metacinnabar (mercury sulfide), valence-band holes / r2SCAN with spin–orbit coupling (remark: The undoped crystal's own electrons and holes change the coefficient by 10 μV/K or more up to 10¹⁹ per cm³ at 300 K, up to 10²⁰ at 600 K and up to 10²⁰ at 900 K, and the second set's often at heavier doping and lower temperature too. Those values, of which some even have their sign reversed, hang on the gap, and on giving electrons and holes the same relaxation time. r2SCAN usually makes a gap too narrow. HSE06 gives these bands a gap of 0.37 eV) / Seebeck coefficient at 900 K and a carrier concentration of 1e+18 cm⁻³: -34 μV K⁻¹ / Seebeck coefficient at 900 K and a carrier concentration of 1e+19 cm⁻³: -2 μV K⁻¹ / Seebeck coefficient at 900 K and a carrier concentration of 1e+20 cm⁻³: 203 μV K⁻¹ / Seebeck coefficient at 900 K and a carrier concentration of 1e+21 cm⁻³: 136 μV K⁻¹